{"compound": "alpha-Al2O3", "space_group": "R-3c", "system": "Cu on Al's site, neutral, 2 unpaired electrons, 1e20 defects/cm³, averaged over directions", "method": "PBEsol (partly with r2SCAN force constants) + T-matrix and Boltzmann transport", "remark": "the same calculation in r2SCAN missed its lab check; leaves out scattering by the defect's spin or reorientation", "relative lowering of the 300 K lattice thermal conductivity [%]": 13, "defect-induced thermal resistivity at room temperature [m K/kW]": 3.9}
{"compound": "3C-SiC", "space_group": "F-43m", "system": "substitutional vanadium on the Si site, charge +1, defect conc. 1E20 cm-3, w/o free-carrier scattering", "method": "HSE06 (partly with r2SCAN force constants) + T-matrix and Boltzmann transport", "remark": "the same calculation in r2SCAN missed its lab check on dopants that give free carriers; the defect's scattering is probably a little low; may not be converged in the phonon mesh; from a small supercell, whose images affect the defect strongly", "relative lowering of the 300 K lattice thermal conductivity [%]": 45, "defect-induced thermal resistivity at room temperature [m K/kW]": 1.5}
{"compound": "wurtzite AlN", "space_group": "P63mc", "system": "vacancy on N's site, charge +3, no free-carrier scattering, 1e20 defects/cm³, averaged over directions", "method": "r2SCAN + T-matrix and Boltzmann transport", "remark": "this method missed its lab check on dopants that give free carriers; the defect's scattering is probably a little low; a lower structure may have been missed; this charge state may not be the stable one", "relative lowering of the 300 K lattice thermal conductivity [%]": 59, "defect-induced thermal resistivity at room temperature [m K/kW]": 4.2}
{"compound": "diamond cubic Si", "system": "B_{Si}, charge -1, defect conc. 1E20 cm-3, w/o free-carrier scattering", "method": "r2SCAN + T-matrix and Boltzmann transport", "remark": "this method missed its lab check on dopants that give free carriers", "relative lowering of the 300 K lattice thermal conductivity [%]": 22, "defect-induced thermal resistivity at room temperature [m K/kW]": 1.7}
{"compound": "ZnInGaO4", "space_group": "R3m", "system": "Ti on In's site, ordered model, charge +1, no free-carrier scattering, 1e20 defects/cm³, averaged over directions", "method": "HSE06 (partly with r2SCAN force constants) + T-matrix and Boltzmann transport", "remark": "the same calculation in r2SCAN missed its lab check on dopants that give free carriers; the defect's scattering is probably a little low; the change in the bonds probably reaches beyond the atoms calculated; the real, disordered material conducts heat much less well; probably a little high, from the phonon mesh", "relative lowering of the 300 K lattice thermal conductivity [%]": 12, "defect-induced thermal resistivity at room temperature [m K/kW]": 5.2}
{"compound": "β-Si3N4", "system": "vacancy on Si's site, charge state -4, free-carrier scattering neglected, defect concentration 1 × 10²⁰ cm⁻³, directionally averaged", "method": "r2SCAN + T-matrix and Boltzmann transport", "remark": "this method missed its lab check on dopants that give free carriers; the defect's scattering is probably a little low; this method makes the pure crystal's conductivity far too high; a defect's relative effect may be much too large; a lower structure may have been missed; this charge state may not be the stable one", "relative lowering of the 300 K lattice thermal conductivity [%]": 59}
{"compound": "zincblende GaP", "space_group": "F-43m", "system": "C_{Ga}, 1E20 defects/cm3 of charge -1, C relaxes away from the ideal site, phonon scattering by carriers not included", "method": "r2SCAN + T-matrix and Boltzmann transport", "remark": "this method missed its lab check on dopants that give free carriers; the defect's scattering is probably a little low", "relative lowering of the 300 K lattice thermal conductivity [%]": 60, "defect-induced thermal resistivity at room temperature [m K/kW]": 15}
{"compound": "diamond-cubic Ge", "space_group": "Fd-3m", "system": "interstitial C, charge +1, 1 unpaired electron, no free-carrier scattering, 1e20 defects/cm³", "method": "HSE06 (partly with r2SCAN force constants) + T-matrix and Boltzmann transport", "remark": "the same calculation in r2SCAN missed its lab check on dopants that give free carriers; leaves out scattering by the defect's spin or reorientation; rough, as its electronic state depends on the k-points", "relative lowering of the 300 K lattice thermal conductivity [%]": 43, "defect-induced thermal resistivity at room temperature [m K/kW]": 11}
{"compound": "zinc-blende InAs", "space_group": "F-43m", "system": "interstitial Si, charge +2, no free-carrier scattering, 1e20 defects/cm³", "method": "HSE06 (partly with r2SCAN force constants) + T-matrix and Boltzmann transport", "remark": "the same calculation in r2SCAN missed its lab check on dopants that give free carriers; the defect's scattering is probably a little low", "relative lowering of the 300 K lattice thermal conductivity [%]": 35, "defect-induced thermal resistivity at room temperature [m K/kW]": 20}
{"compound": "hexagonal GaN", "system": "Sb_{Ga}, defect charge q = 0, n_def = 1 × 10^20 cm^-3, orientation-averaged", "method": "r2SCAN + T-matrix and Boltzmann transport", "remark": "this method missed its lab check", "relative lowering of the 300 K lattice thermal conductivity [%]": 64, "defect-induced thermal resistivity at room temperature [m K/kW]": 7.3}
{"compound": "ZB GaAs", "system": "Sb_{As}, neutral, defect concentration 1 × 10²⁰ cm⁻³", "method": "r2SCAN + T-matrix and Boltzmann transport", "remark": "this method missed its lab check", "relative lowering of the 300 K lattice thermal conductivity [%]": 18, "defect-induced thermal resistivity at room temperature [m K/kW]": 5.2}
{"compound": "diamond (C)", "system": "Li_{i}, charge +1, defect conc. 1E20 cm-3, w/o free-carrier scattering", "method": "HSE06 (partly with r2SCAN force constants) + T-matrix and Boltzmann transport", "remark": "the same calculation in r2SCAN missed its lab check on dopants that give free carriers; from a small supercell, whose images affect the defect strongly", "relative lowering of the 300 K lattice thermal conductivity [%]": 42, "defect-induced thermal resistivity at room temperature [m K/kW]": 0.28}
{"compound": "cubic BN", "space_group": "F-43m", "system": "H_{N}, charge +2, defect conc. 1E20 cm-3, w/o free-carrier scattering", "method": "HSE06 (partly with r2SCAN force constants) + T-matrix and Boltzmann transport", "remark": "the same calculation in r2SCAN missed its lab check on dopants that give free carriers; the defect's scattering is probably a little low; from a small supercell, whose images affect the defect strongly; rough, as a distortion around the defect is nearly unstable", "relative lowering of the 300 K lattice thermal conductivity [%]": 58, "defect-induced thermal resistivity at room temperature [m K/kW]": 1.6}
{"compound": "bixbyite In2O3", "space_group": "Ia-3", "system": "interstitial As, charge +3, no free-carrier scattering, 1e20 defects/cm³", "method": "HSE06 (partly with r2SCAN force constants) + T-matrix and Boltzmann transport", "remark": "the same calculation in r2SCAN missed its lab check on dopants that give free carriers; the defect's scattering is probably a little low; rough, as an atom is too loosely held to be harmonic", "relative lowering of the 300 K lattice thermal conductivity [%]": 59, "defect-induced thermal resistivity at room temperature [m K/kW]": 110}
{"compound": "cubic BAs", "system": "Mg_{B}, charge -1, defect conc. 1E20 cm-3, w/o free-carrier scattering", "method": "PBEsol (partly with r2SCAN force constants) + T-matrix and Boltzmann transport", "remark": "the same calculation in r2SCAN missed its lab check on dopants that give free carriers", "relative lowering of the 300 K lattice thermal conductivity [%]": 90, "defect-induced thermal resistivity at room temperature [m K/kW]": 7.1}
{"compound": "β-Ga2O3", "system": "P_{O}, 3-coordinated O site shared by two Ga tetrahedra, net charge +1, phosphorus shifted off the lattice site, phonon–carrier scattering omitted, N_defect = 1×10^20 cm^-3, orientation-averaged", "method": "PBEsol (partly with r2SCAN force constants) + T-matrix and Boltzmann transport", "remark": "the same calculation in r2SCAN missed its lab check on dopants that give free carriers; the defect's scattering is probably a little low; probably a little high, from the phonon mesh", "relative lowering of the 300 K lattice thermal conductivity [%]": 20, "defect-induced thermal resistivity at room temperature [m K/kW]": 15}
{"compound": "zincblende AlSb", "system": "Zn_{Al}, charge -1, defect conc. 1E20 cm-3, w/o free-carrier scattering", "method": "PBEsol (partly with r2SCAN force constants) + T-matrix and Boltzmann transport", "remark": "the same calculation in r2SCAN missed its lab check on dopants that give free carriers; the defect's scattering is probably a little low", "relative lowering of the 300 K lattice thermal conductivity [%]": 25, "defect-induced thermal resistivity at room temperature [m K/kW]": 8.0}
{"compound": "monoclinic HfO2", "system": "B_{Hf}, charge state -1, off-site B (interstitial–vacancy-like), free-carrier scattering neglected, defect concentration 1×10²⁰ cm⁻³, directionally averaged", "method": "HSE06 (partly with r2SCAN force constants) + T-matrix and Boltzmann transport", "remark": "the same calculation in r2SCAN missed its lab check on dopants that give free carriers; the defect's scattering is probably a little low; the host's anharmonic force constants fit less well than usual", "relative lowering of the 300 K lattice thermal conductivity [%]": 25, "defect-induced thermal resistivity at room temperature [m K/kW]": 25}
{"compound": "cubic MgO", "space_group": "Fm-3m", "system": "As_{Mg}, charge +3, defect conc. 1E20 cm-3, w/o free-carrier scattering", "method": "HSE06 (partly with r2SCAN force constants) + T-matrix and Boltzmann transport", "remark": "the same calculation in r2SCAN missed its lab check on dopants that give free carriers; the defect's scattering is probably a little low", "relative lowering of the 300 K lattice thermal conductivity [%]": 26, "defect-induced thermal resistivity at room temperature [m K/kW]": 6.4}
{"compound": "zinc-blende InP", "space_group": "F-43m", "system": "Si on P's site, charge -1, no free-carrier scattering, 1e20 defects/cm³", "method": "r2SCAN + T-matrix and Boltzmann transport", "remark": "this method missed its lab check on dopants that give free carriers; the defect's scattering is probably a little low; the change in the bonds probably reaches beyond the atoms calculated", "relative lowering of the 300 K lattice thermal conductivity [%]": 23, "defect-induced thermal resistivity at room temperature [m K/kW]": 4.7}
{"compound": "zincblende Ge0.5Si0.5", "system": "W_{i}, ordered host, 1×10²⁰ defects per cm³ in charge state 0", "method": "HSE06 (partly with r2SCAN force constants) + T-matrix and Boltzmann transport", "remark": "the same calculation in r2SCAN missed its lab check; from a small supercell, whose images affect the defect strongly; the real, disordered material conducts heat much less well", "relative lowering of the 300 K lattice thermal conductivity [%]": 74, "defect-induced thermal resistivity at room temperature [m K/kW]": 22}
{"compound": "c-BP", "system": "Ti_{B}, 1E20 defects/cm3 of charge +1, Ti relaxes away from the ideal site, phonon scattering by carriers not included", "method": "PBEsol (partly with r2SCAN force constants) + T-matrix and Boltzmann transport", "remark": "the same calculation in r2SCAN missed its lab check on dopants that give free carriers; from a small supercell, whose images affect the defect strongly", "relative lowering of the 300 K lattice thermal conductivity [%]": 70, "defect-induced thermal resistivity at room temperature [m K/kW]": 4.7}